DFT results

compound & case & method & remark & result \\
\hline
amorphous Ta2O5 with 4.7 OH per nm² & N atom (in C7H12HfNO; bonded to 2 C and Hf; accepting an H bond from O) of the adsorbed product of the step O-Hf(C5H5)(NMe2)2* + H2O → O-Hf(C5H5)(NMe2)(OH)* + HNMe2 (earlier: HfCp(NMe2)3 binds at O-H and loses NMe2 as HNMe2), coverage 0.79 per nm² & PBEsol ΔSCF on r2SCAN+rVV10 geometries & not checked against measurements; one small patch, and a learned potential made the glass; the surface is metastable, as it has a lower form; the product may have lower forms & N 1s core-level shift (CLS) vs. N bonded to 2 C and Hf in gas-phase CpHf(NMe2)3, averaged over 3 such atoms -0.10 eV \\
step cyclo[C(CH$_{3}$)(SiCl$_{2}$)CHCHCHCH]* → cyclo[C(CH$_{3}$)(SiCl)CHCHCHCH]* + Cl* on silicon-terminated HfSi(210) (axes b < c < a) & - & r2SCAN+rVV10//rev-vdW-DF2 & the same calculation in rev-vdW-DF2 missed its lab check & E$_{TS}$ − E$_{IS}$, with the adsorbed reactant as initial state 0.10 eV \\
solid Cr(C9H14Si)2 (C9H14Si has SMILES C[Si](C)(C)c1ccccc1) & crystal of discrete molecules, P212121, 4 f.u. per primitive cell & PBE0-D4//rev-vdW-DF2 & the same calculation in rev-vdW-DF2 missed its lab check on differences between like compounds & static-lattice sublimation energy 107.8 kJ mol⁻¹; heat of sublimation at 298 K (approximated as static energy − 2RT) 102.9 kJ mol⁻¹; D4 vdW part of the vibrationless sublimation energy 126.0 kJ mol⁻¹ \\
fluorinated monoclinic HfO2(001), with 7.6 bridging F per nm², after replacing 3.8 O per nm² by 2 F each & removal of one surface atom as HfF4(g), 1.05 nm² cell & RPBE//r2SCAN+rVV10 & not checked against measurements; an upper bound; the starting surface has a lower form & energy cost of removal at the easiest site found, with any ligands abstracted from the surface 1.66 eV \\